At the r²SCAN+rVV10 level, AuTlBr2 (C2/m) shows an occupied Br 4p band center relative to the valence band maximum of -2.44 eV.
At the r2SCAN level, GaCo4Hf (F-43m) shows an electron occupation of the 5d subshell per hafnium atom of 3.3, a DOS-weighted average of E − EF over occupied Hf 5d states of -3.02 eV, an electron occupation of the 3d subshell per cobalt atom of 7.7, a DOS-weighted average of E − EF over occupied Co 3d states of -2.79 eV, an electron occupation of the 4s subshell per gallium atom of 1.2 and a DOS-weighted average of E − EF over occupied Ga 4s states of -7.57 eV.
At the r2SCAN level, Sn3Pt4La2Sb (P-4m2) shows an electron occupation of the 5s subshell per tin atom of 1.4, a DOS-weighted average of E − EF over occupied Sn 5s states of -7.96 eV, an electron occupation of the 5p subshell per tin atom of 2.7, a DOS-weighted average of E − EF over occupied Sn 5p states of -3.44 eV, an electron occupation of the 5s subshell per antimony atom of 1.6 and a DOS-weighted average of E − EF over occupied Sb 5s states of -10.27 eV.
At the r²SCAN+rVV10 level, Y8GeTe4Se3 (R-3m) shows an ωp of 3.16 eV, a root-mean-square Fermi velocity of 5.10 ×10⁵ m/s, a ρ0λ product of 27.2 ×10⁻¹⁶ Ω m², a lowest Drude plasma frequency of 2.42 eV, an ωp,max of 3.47 eV and a best-axis ρλ of 23.0 ×10⁻¹⁶ Ω m².
At the r2SCAN level, ZnRhCoZr (F-43m) shows a magnetization M of 0.0 μB per atom.
According to r²SCAN+rVV10, Pu2BrCl8 (P-1) has an electron occupation of the 6d subshell per plutonium atom of 2.2, an electron occupation of the 5f subshell per plutonium atom of 4.9, an occupied Pu 5f band center relative to the valence band maximum of -1.21 eV, an electron occupation of the 4p subshell per bromine atom of 5.0, an occupied Br 4p band center relative to the valence band maximum of -1.81 eV and an electron occupation of the 3p subshell per chlorine atom of 5.2.
At the r2SCAN level, Pt4TaY2Si3 (P-4m2) shows an electron occupation of the 4d subshell per yttrium atom of 2.1, a DOS-weighted average of E − EF over occupied Y 4d states of -2.72 eV, an electron occupation of the 5d subshell per tantalum atom of 4.0, a DOS-weighted average of E − EF over occupied Ta 5d states of -2.99 eV, an electron occupation of the 5d subshell per platinum atom of 8.9 and a DOS-weighted average of E − EF over occupied Pt 5d states of -4.51 eV.
At the r2SCAN level, Cr4Nb2Ge3C3 (C2/c) shows a magnetization M of 0.0 μB per atom.
According to r2SCAN, MnNi3Zn4 (Immm) has an unscreened Drude ħω_p of 4.78 eV, a minimum principal-axis bare plasma energy ħω_p,min of 3.62 eV, a lowest bulk plasmon energy of 13.37 eV, a quasi-static Q_LSPR (−ε1/ε2) at 633 nm of 0.52, an opaque-surface solar absorptance α_sol of 36 % and a T_lum (film thickness 10 nm) of 27 %.
At the r2SCAN level, Y2ScAu3 (P4/mmm) shows a wavelength of the reflectance dip of 480 nm and a minimum reflectance of the dip of 28 %.
According to r2SCAN, IrNi4Co5 (P1) has a C24 of -22.4 GPa, a C25 of 6.2 GPa, a C26 of -0.6 GPa, a C34 of -1.6 GPa, a C35 of 8.3 GPa and a C36 of -1.3 GPa.
At the r²SCAN+rVV10 level, ZrSiTe4 (Cmc21) shows a C44 of 21.1 GPa, a C55 of 23.3 GPa and a C66 of 14.7 GPa.
According to r²SCAN+U, PuCdAgO5 (C2/c) has a Pu–O nearest-neighbor distance of 1.78 angstrom, a Cd–O nearest-neighbor distance of 2.15 angstrom and an Ag–O nearest-neighbor distance of 2.18 angstrom.
At the r2SCAN level, ordered Ta0.5Nb0.5Mn (P4/mmm) shows an electron occupation of the 5d subshell per tantalum atom of 4.0, a DOS-weighted average of E − EF over occupied Ta 5d states of -2.88 eV, an electron occupation of the 4d subshell per niobium atom of 4.3, a DOS-weighted average of E − EF over occupied Nb 4d states of -2.82 eV, an electron occupation of the 3d subshell per manganese atom of 5.9 and a DOS-weighted average of E − EF over occupied Mn 3d states of -1.95 eV.
At the r²SCAN+U+rVV10 level, CaCo4Te4O12Cl2 (C2/c) shows a Ca-site Vzz of 3.41 ×10²¹ V/m², an asymmetry parameter η of the Ca EFG tensor of 0.95, a Ca quadrupolar coupling constant CQ (absolute value) of 3.36 MHz, a highest nuclear quadrupole resonance frequency of calcium of 0.651 MHz, a Cl-site Vzz of -5.12 ×10²¹ V/m² and an asymmetry parameter η of the Cl EFG tensor of 0.84.
According to r2SCAN, AlPd9V2 (P4/mmm) has a V–Pd nearest-neighbor distance of 2.70 angstrom, a Pd–Al nearest-neighbor distance of 2.73 angstrom and a minimum Pd–Pd interatomic distance of 2.73 angstrom.